At the DFT-HSE06 level, a defect pair of an O vacancy and a Ca atom occupying an Al lattice site in alpha-Al2O3 (charge 0, spin 1/2, about C1 symmetry, nucleus: O with 4 Al at 1.91 to 1.97 Å, 4.22 Å from the atom with the most spin) shows a p contribution to the site's PAW-sphere spin magnetisation of 0.018 electrons. At the DFT-HSE06 level, a defect pair of an O vacancy and a Si atom occupying a Zr lattice site in monoclinic ZrO2 [P21/c, #14] (charge +1, spin 1/2, on the O site with 3 Zr at a mean 2.09 Å, about C1 symmetry, nucleus: O with 1 Si at 1.70 Å and 3 Zr at 2.22 to 2.64 Å, 3.85 Å from the atom with the most spin) (remark: this charge is never the stable one) shows a p contribution to the site's PAW-sphere spin magnetisation of 0.012 electrons. According to DFT-HSE06, a defect pair of an In atom occupying a Hf lattice site and a C atom occupying an O lattice site in monoclinic HfO2 (charge 0, spin 1/2, on the O site with 3 Hf at a mean 2.08 Å, about C1 symmetry, nucleus: O with 1 C at 1.45 Å and 2 Hf at 2.13 to 2.15 Å, 1.45 Å from the atom with the most spin) has a p contribution to the site's PAW-sphere spin magnetisation of 0.041 electrons. According to DFT-HSE06, a defect pair of a S atom occupying a N lattice site and a S atom occupying a N lattice site in wurtzite AlN [P63mc, #186] (charge -1, spin 1/2, about Cs symmetry, nucleus: N with 4 Al at 1.83 to 1.89 Å, 1.89 Å from the atom with the most spin, mean of 2 alike) has a p contribution to the site's PAW-sphere spin magnetisation of 0.025 electrons. According to DFT-HSE06, Zr on Si's site next to interstitial O in alpha-quartz SiO2 [P3221] (charge +1, spin 1/2, about C1 symmetry, nucleus: O with 1 O at 1.31 Å and 1 Zr at 2.32 Å, part of the defect and with the most spin) has a p contribution to the site's PAW-sphere spin magnetisation of 0.536 electrons. According to DFT-HSE06, a W atom occupying a Ge lattice site in rutile GeO2 [P42/mnm, #136] (charge +1, spin 1/2, about D2h symmetry, nucleus: O with 3 Ge at 1.87 to 1.92 Å, 3.46 Å from the atom with the most spin, mean of 4 alike) has a p contribution to the site's PAW-sphere spin magnetisation of 0.005 electrons. At the DFT-HSE06 level, a defect pair of a H interstitial and a Ti atom occupying a Hf lattice site in ordered Hf0.5Zr0.5O2 [Pc, #7] (polar orthorhombic phase, Hf and Zr in alternate (001) planes, charge -3, spin 1, about C1 symmetry, nucleus: O with 2 Zr at 2.05 to 2.33 Å, 1 H at 2.15 Å, 1 Hf at 2.17 Å and 1 Ti at 2.26 Å, 2.26 Å from the atom with the most spin) shows a p contribution to the site's PAW-sphere spin magnetisation of -0.002 electrons. At the DFT-HSE06 level, a defect pair of a Zr atom occupying an Y lattice site and a Zr atom occupying an Y lattice site in cubic Y2O3 [Ia-3, #206] (charge -1, spin 1/2, on the Y site with 6 O at a mean 2.28 Å and the Y site with 6 O at a mean 2.28 Å, about C1 symmetry, nucleus: O with 2 Zr at 2.16 to 2.33 Å and 2 Y at 2.27 to 2.30 Å, 2.16 Å from the atom with the most spin) shows a p contribution to the site's PAW-sphere spin magnetisation of 0.009 electrons.